Simulation summary

With RPBE on r2SCAN geometries, we obtain for Na migration by the interstitial mechanism in WSi2 (I4/mmm) (remark: not checked against measurements) a migration barrier (within the (001) plane) of 2.07 eV and a upper bound on the migration barrier (in all three dimensions) of 3.31 eV.
With DFT-PBEsol, we obtain for the Ti adatom on the Si-terminated (110) surface of FeB-type TiSi (surface atoms displaced to the lowest-energy structure found in the as-cut cell) (remark: the same calculation in r2SCAN missed its lab check on pure metals' adatoms; its lowest form is Ti on Si's site plus Si adatom; a lower path may exist; uses lower magnetic states in which it wasn't relaxed; this form of the face wouldn't be stable in equilibrium) a migration barrier (across [001]) of 2.15 eV, an activation energy of diffusion, formation plus migration (across [001], stoichiometric crystal at 300 °C) of 3.17 eV and a migration barrier counted from the lowest metastable state on its path (across [001]) of 1.90 eV.
With DFT (r2SCAN), we obtain for vacancy-assisted diffusion of substitutional Cr on Mo sites in Mo (path: the lowest for long-range travel) a migration barrier of 1.35 eV.
With DFT-PBEsol, we obtain for vacancy-assisted diffusion of substitutional Al on Ru sites in Ru (path: the lowest for long-range travel) a migration barrier of 2.20 eV.